Computed values

1T-titanium diselenide (P-3m1, no. 164) was studied in DFT-LDA, where its density of states within about 0.4 eV of the Fermi level equals 0.364 states/eV per atom. The neutral point defect Ni_Zn (14-fold site) in Zn5NiPd (P4/mmm, no. 123) (28-atom simulation cell) was studied in r2SCAN+rVV10, where its density of states within about 0.4 eV of the Fermi level equals 0.358 states/eV per atom. The neutral point defect H_i in WV3 (Fm-3m, no. 225) (32-atom simulation cell) was studied in r2SCAN meta-GGA, where its density of states within about 0.4 eV of the Fermi level equals 1.236 states/eV per atom. Within DFT-LDA, Cu10MgSr (Pmmm, no. 47) is found to have a density of states within about 0.4 eV of the Fermi level of 0.331 states/eV per atom. Within HSE06 hybrid DFT, Ni2Si (I4/mmm) is found to have a density of states within about 0.4 eV of the Fermi level of 0.403 states/eV per atom. Within HSE06 hybrid DFT, the point defect Cd_Ga in niobium gallium carbide (R-3m, no. 166) (1 of 7 replaced) is found to have a density of states within about 0.4 eV of the Fermi level of 0.345 states/eV per atom. The neutral point defect Rh_Pt in Al2PtRh (Cmmm, no. 65) (32-atom simulation cell) was studied in LAK, where its density of states within about 0.4 eV of the Fermi level equals 0.284 states/eV per atom. The neutral point defect V_Mn in AlAu5Mn (P4/mmm, no. 123) (28-atom simulation cell) was studied in r2SCAN meta-GGA, where its density of states within about 0.4 eV of the Fermi level equals 0.297 states/eV per atom, its spin polarisation near the Fermi level equals -2.32 %, its net spin moment of the cell equals 4.728 μB and its largest spin moment on one atom equals 4.531 μB. Within SOGGA, PtIr2Co3Ti2 (C2/m, no. 12) is found to have a density of states within about 0.4 eV of the Fermi level of 1.029 states/eV per atom, a shear modulus (Hill average) of 162.5 GPa, a Young's modulus (Hill average) of 408.5 GPa, a Poisson's ratio (Hill average) of 0.257, a longitudinal speed of sound in a polycrystal of 5.976 km/s and a transverse speed of sound in a polycrystal of 3.419 km/s. Within GGA-PBEsol, the neutral point defect V_Ru in Zn9CuRu2 (P4/mmm, no. 123) (48-atom simulation cell) is found to have a density of states within about 0.4 eV of the Fermi level of 0.402 states/eV per atom. PtSi2 (Pnnm, no. 58) was studied in LAK (remark: doubtful: the k-mesh, or the interpolation on it, may be too coarse), where its density of states within about 0.4 eV of the Fermi level equals 0.294 states/eV per atom. Within r2SCAN+rVV10, Th2Zn17-type Fe17Y2N3 is found to have a density of states within about 0.4 eV of the Fermi level of 0.466 states/eV per atom, a spin polarisation near the Fermi level of -18.18 % and a largest spin moment on one atom of 3.024 μB.